Q: What does r²SCAN+DMFT at 600 K with a fixed double counting give for Fe6CoSi (R-3m) (double counting: fixed, kelvin: 600)?
A: The magnetic-ion character at the poorer band edge in DMFT, set to 0 if gapless or if a wide band determines the gap is 0.00 %.

Task: estimate the r2SCAN result for nickel(II) pyrovanadate (No. 14).
Answer: total magnetic moment per atom 0.00 μ_B/atom

Q: What does r2SCAN give for ZrTa3C4 (C2/m)?
A: The cell volume per atom is 11.5 Å^3/atom.

Task: estimate the r2SCAN result for Mo<sub>5</sub>Ge<sub>3</sub> (No. 140).
Answer: cell volume per atom 15.0 Å^3/atom

Task: estimate the r²SCAN+rVV10 result for the (100) surface plane of Ba<sub>3</sub>MgTl (No. 26).
Answer: surface formation energy 0.45 J/m^2

Task: estimate the HSE06 result for La2O2Se (P-3m1).
Answer: theoretical minimum direct band gap 3.64 eV and bandgap calculated with spin–orbit coupling (SOC) 3.24 eV

Q: What does r2SCAN give for Sc2BiO (P4/nmm)?
A: The calculated density is 6.97 g cm⁻³, the energy relative to competing phases is 52 meV per atom, the cohesive energy per atom is 5.30 eV/atom and the DOS at the Fermi level is 0.46 per eV per atom.

Q: What does r2SCAN give for AuCu3-type ScPd<sub>3</sub>?
A: The formation energy per atom is -0.87 eV/atom.

Task: estimate the r2SCAN result for FeCo<sub>2</sub> (No. 139).
Answer: root-mean-square band velocity at E<sub>F</sub> 5.98 10⁵ m/s, plasma energy along the a direction 7.25 eV, b-axis plasma frequency 7.25 eV and plasma frequency for light polarized along c 6.97 eV

Q: What does r²SCAN, from the Fermi surface give for Fe<sub>3</sub>Al<sub>13</sub> (No. 161)?
A: The average plasma frequency is 1.94 eV.

Task: estimate the r2SCAN result for GdNi<sub>7</sub>O<sub>12</sub> (No. 204).
Answer: cell volume per atom 9.2 Å^3/atom

Task: estimate the r2SCAN result for Zr<sub>5</sub>In<sub>2</sub>C<sub>3</sub> (No. 166).
Answer: calculated density 6.91 g cm⁻³, energy relative to competing phases 0 meV per atom, cohesive energy per atom 6.49 eV/atom and DOS at the Fermi level 0.24 per eV per atom

Q: What does r2SCAN give for the (112) surface plane of ordered Cd<sub>0.5</sub>Zn<sub>0.5</sub>S (No. 115)?
A: The surface formation energy is 0.48 J/m^2.

Task: estimate the r2SCAN result for Li at an interstitial site (Li<sub>i</sub>) in MgRu<sub>2</sub>O<sub>6</sub> (No. 136).
Answer: volume occupied by a single inserted Li atom 2.2 Å3 and change in total magnetic moment of the cell on adding one Li atom 0.00 μB

Task: estimate the r²SCAN+rVV10 result for the (010) surface plane of YInSe<sub>3</sub> (No. 36).
Answer: ionization potential 6.51 eV

Task: estimate the r²SCAN+rVV10 result for RuIn<sub>31</sub>P<sub>32</sub> (No. 35).
Answer: calculated density 4.78 g cm⁻³, energy relative to competing phases 40 meV per atom, cohesive energy per atom 3.48 eV/atom and DOS at the Fermi level 0.00 per eV per atom

Task: estimate the r2SCAN result for Pd<sub>5</sub>TlS (No. 123).
Answer: incompressibility 148 GPa

Task: estimate the r2SCAN result for TlCu<sub>2</sub>S<sub>2</sub> (No. 139).
Answer: shear modulus μ 19 GPa and E-modulus 51 GPa

Task: estimate the a fit to the RPA's screening (on r²SCAN's bands) result for MgInBr<sub>3</sub> (No. 62).
Answer: screening parameter μ 1.17 Å⁻¹

Q: What does derived from a search for surface states (r²SCAN+rVV10) give for Ag<sub>2</sub>HgSiTe<sub>3</sub>Se (No. 1) (remark: a learned potential puts a cut that couldn't be used 0.07 J/m² lower)?
A: The semilocal E<sub>g</sub>(surface)/E<sub>g</sub>(bulk) is 90 %.

Q: What does r²SCANh give for YBi7In8O24 (P1)?
A: The formation energy per atom is -1.67 eV/atom.

Task: estimate the HSE06 result for lead aluminate (No. 40).
Answer: theoretical minimum direct band gap 5.27 eV and bandgap calculated with spin–orbit coupling (SOC) 5.02 eV

Task: estimate the r2SCAN result for the (105) surface plane of α-ThSi2-type lanthanum digermanide.
Answer: E<sub>vac</sub> − E<sub>F</sub> 3.61 eV

Q: What does r2SCAN give for HoIrSn (P-62m)?
A: The calculated density is 12.70 g cm⁻³, the energy relative to competing phases is -79 meV per atom and the DOS at the Fermi level is 0.62 per eV per atom.